{"formula": "cubic BN", "case": "interstitial H atom, C3v-symmetric defect, net charge -1", "xc": "RPBE at r2SCAN's lattice", "bond length H-B (at the defect) [Å]": 1.226}